Q: What does r²SCAN+rVV10 give for monoclinic Lu3SbS6 [C2/c]?
A: The computed band-gap energy is 1.54 eV.

Task: estimate the r²SCAN result for NiIn2 [R-3m].
Answer: computed band-gap energy 0.00 eV

Task: estimate the r²SCAN result for orthorhombic samarium cobalt germanide SmCoGe2 [Cmcm].
Answer: volume per atom 18.0 A^3/atom

Q: What does HSE06 give for LuOF [R-3m]?
A: The computed band-gap energy is 6.88 eV.

Q: What does r²SCAN give for the hexagonal zirconium molybdenum gallium boride Zr3Mo2Ga3B(10-10) surface [P6_3/mcm]?
A: The vacuum work function is 4.99 eV.

Q: What does our DFT code (PBEsol) give for GaN: GaN with 1 O added, and 1 Ga and 1 N removed, in charge state −1, structure 6738b8?
A: The total energy change from the initial state is -1.10 eV.

Q: What does r²SCAN+rVV10 give for CsScCl2F2 [P4/mmm]?
A: The formation enthalpy is -3.27 eV/atom.

Task: estimate the r²SCAN result for orthorhombic magnesium rhodium antimonide MgRhSb [Pnma].
Answer: volume per atom 19.4 A^3/atom

Task: estimate the r²SCAN result for WS2: monolayer WS2 with 3 W removed, structure 1f5eae.
Answer: total energy change from the initial state -0.10 eV

Task: estimate the r²SCAN+rVV10 result for monoclinic Sc4O4SeS [P2/m].
Answer: D_calc 4.27 g/cm³, formation energy with respect to competing phases 14 meV per atom and E_coh 6.73 eV/atom

Task: estimate the r²SCAN result for orthorhombic intermetallic TbCo2In [Pmma] (remark: 4f levels left out).
Answer: computed band-gap energy 0.00 eV

Task: estimate the VASP (r²SCAN) result for GaAs with 1×10¹³ cm⁻³ Si at −0.31% strain (remark: the next with an even envelope).
Answer: energy separation to the next level 11.7 meV